Simulation summary

## zinc-blende SiGe, point defect Hᵢ×, 54-atom cell
HSE results
remark: doubtful: the step to a band edge, which was taken from another method's bands, may not hold here
theoretical largest gap near E_F: 0.380 eV
theoretical energy separation between the highest filled and lowest empty states: 0.000 eV
experimental value: Si0.5Ge0.5 (alloy, amorphous): optical gap = 1.43 eV (film, hydrogenated a-Si,Ge:H, about 50 at.% Ge, magnetron sputtered, Tauc plot)

## LuSi₂NbO₈ in I4̄m2, point defect Ga_Si (site 2 of 2), 1 in 6
HSEsol results
theoretical largest gap near E_F: 3.943 eV
theoretical energy separation between the highest filled and lowest empty states: 0.000 eV
maximum atom-resolved spin moment: 0.087 μ_B

## tungstenite (WS₂) in P6₃/mmc, point defect Sᵢ×, 24-atom cell
optB88-vdW results
theoretical largest gap near E_F: 0.806 eV
theoretical energy separation between the highest filled and lowest empty states: 0.806 eV
experimental value: undoped WS2 (2H, P63/mmc): band gap = 1.4 eV (bulk, indirect)

## pyrite FeS₂, point defect v_Fe×, 24-atom cell
GGA-PBE results
theoretical largest gap near E_F: 0.255 eV
theoretical energy separation between the highest filled and lowest empty states: 0.000 eV

## zinc-blende ScN
GGA-PBEsol results
theoretical largest gap near E_F: 2.358 eV
theoretical energy separation between the highest filled and lowest empty states: 2.358 eV
experimental value: ScN (Fm-3m): band gap = 0.9 eV

## LuYSi₂O₇ in C2, point defect N_O (site 3 of 4), 7.14% N
revPBE results
theoretical largest gap near E_F: 3.486 eV
theoretical energy separation between the highest filled and lowest empty states: 0.743 eV

## ZnCd₂MgS₂O₂ in Amm2
r²SCAN results
theoretical largest gap near E_F: 1.539 eV
theoretical energy separation between the highest filled and lowest empty states: 1.539 eV

## AlMg₂N₂I in I4̄m2, point defect v_I×, 30-atom cell
r²SCAN results
theoretical largest gap near E_F: 0.614 eV
theoretical energy separation between the highest filled and lowest empty states: 0.434 eV

## HfZr3O8 in P-42m, Nb substituting for Zr (site 1 of 2), 1 in 6
HSE06@PBE results
theoretical largest gap near E_F: 3.542 eV
theoretical energy separation between the highest filled and lowest empty states: 1.760 eV
net spin magnetisation per cell: 1 μ_B
maximum atom-resolved spin moment: 0.717 μ_B

## ZnHgS₂ in P6₃mc, point defect In_Hg, 1 in 8
GGA-PBEsol results
theoretical largest gap near E_F: 0.224 eV
theoretical energy separation between the highest filled and lowest empty states: 0.000 eV

## CdMgSe₂ in R3m, point defect Cd_Mg×, 28-atom cell
GGA-PBE results
theoretical largest gap near E_F: 1.191 eV
theoretical energy separation between the highest filled and lowest empty states: 1.191 eV

## Al₂Ga₃P₄As in Imm2
HSE results
theoretical largest gap near E_F: 2.086 eV
theoretical energy separation between the highest filled and lowest empty states: 2.086 eV